First-principles data

At the r2SCAN on HSE06 geometries level, a complex of substitutional nitrogen and a vacancy in diamond (C) (charge -2, spin 1/2, about Cs symmetry, nucleus: C with 4 C at 1.53 to 1.55 Å, 2.45 Å from the atom with the most spin, mean of 2 alike, the higher in isotropic coupling's size of 2 such) shows a ∫(ρ↑ − ρ↓) dV over the atom's Voronoi cell of 0.021 electrons.

According to r2SCAN-D4//ωB97X-D3(BJ), the gas-phase ion-pair formation e⁻ + MgBr(OH) → MgBr⁺ + OH⁻ + e⁻ (remark: not checked against measurements) has a 0 K thermochemical threshold energy of 10.51 eV.

At the HSE06-D3(BJ)//r2SCAN+rVV10 level, the reaction [C4H12NSi]* + Mo(CO)6 → [C4H12NSi]Mo(CO)5* + CO at a full inhibitor layer of bis(dimethylamino)dimethylsilane (bound by SiMe2(NMe2)2 + H* → SiC4H12N* + C2H7N; 2.1 per nm²), less one molecule per cell, on amorphous SiO₂ surface with an OH density of 4.1 nm⁻² (surface cell area 1.45 nm²) (remark: not checked against measurements; one patch of a glass that a learned potential made; the reference layer relaxed to a lower form; the slab has a lower form) shows a reaction energy from the separated reactants to the adsorbed products of 0.33 eV and a ΔE_rxn (separated reactants → separated products) of 0.54 eV.

According to ωB97M-V//ωB97X-D3(BJ), gaseous Nb(NMe2)2 (name: bis(dimethylamido)niobium) (remark: not checked against measurements) has a VIE of 6.00 eV, an IP_ad of 5.64 eV, an EA_vert of 0.27 eV, an electron affinity (adiabatic) of 0.36 eV and an anion vertical electron detachment energy (VEDE) of 0.37 eV.

At the ωB97M-V//ωB97X-D3(BJ) level, gas-phase cleavage of Co(CO)₄⁺ into Co(CO)₃ and CO with charge retention on CO (remark: not checked against measurements; far from the other functionals; a ground state's spin is unsure) shows a dissociation energy at 0 K of 8.27 eV.

At the r2SCAN+rVV10 level, MoCl₅/fluorinated m-ZrO₂(1̄11) (18.0 F nm⁻²) (associative (non-dissociative) adsorption at 0.75 nm⁻²) (remark: the surface is metastable, as it has a lower form; a bond of the surface opens) shows a shortest Cl(adsorbate)-Zr(surface) bond length of 2.55 angstrom, a shortest Mo(adsorbate)-F(surface) bond length of 2.12 angstrom and a largest-magnitude change in Mo-Cl bond length on adsorption (signed) of 0.407 angstrom.

According to rev-vdW-DF2, CH₂OH* dissociation into CH₂* and OH* on the Hf/N-terminated HfN(100) surface (remark: this method missed its lab check; the program warned about an electronic state) has an Ea from the adsorbed reactant of 0.49 eV.

At the ωB97X-D3(BJ) level, the gas-phase reaction Mo(N(CH3)2)4 + HOSiH2OSiH2OH → Mo(OSiH2OSiH2OH)(N(CH3)2)3 + HN(CH3)2 (second reactant: a molecular model of a pair of neighbouring silanols; surface modeled: silica) shows a ΔrS(298 K, 1 bar) of -23.5 J/(mol K) and a ΔZPE_rxn of 9.2 kJ mol⁻¹.